DFT results

crystal & symmetry & system & method & remark & result \\
\hline
Ag₃AuSe₂ & R32 & +1% strain applied along the [112̄0] axis & DFT-r2SCAN & without LO-TO splitting & highest Γ-point phonon frequency 203 cm^-1 \\
TiTa2Nb3C3 & R3 & - & vdW-DF3-opt1 & - & atomic volume 13.6 Å^3/atom \\
AlIn₂NP₂ & I4̄m2 & - & DFT-HSE06 & - & theoretical direct band gap 0.757 eV; direction-averaged hole mass mh (harmonic mean) 0.242 m0; Voigt–Reuss–Hill shear modulus 45.80 GPa; aggregate Young's modulus Y (VRH) 118.3 GPa; elastic stiffness coefficient c11 170.6 GPa; elastic stiffness coefficient c12 41.23 GPa \\
Be₂Se₃TeZn₂ & Pm & +1% isotropic strain within the (100) plane & PET-MAD-S 1.6 (machine-learned potential) & - & atomic volume 21.6 Å^3/atom \\
As₂B₅Bi₂Sb & R3m & +2% equibiaxial strain in (0001), other strain components zero & DFT-r2SCAN & without LO-TO splitting & highest Γ-point phonon frequency 647 cm^-1 \\
wolframite-type O₄ScTa & P2/c & +1.5% equibiaxial strain in (010), other strain components zero & DFT-r2SCAN & without LO-TO splitting & highest Γ-point phonon frequency 804 cm^-1 \\
AsB₃N₂ & I4̄m2 & +0.75% strain applied along the [110] axis & DD-r²SCANH & - & theoretical direct band gap 2.093 eV \\
C49 Si₂Ti & Cmcm & +1.5% strain applied along the [001] axis & DFT-PBEsol & - & near-Fermi-level density of states (DOS, window half-width ≈ 0.2 eV) 0.265 states/eV per atom; strain energy Es 2.632 meV/atom; uniaxial stress σ (positive in tension) 3.947 GPa \\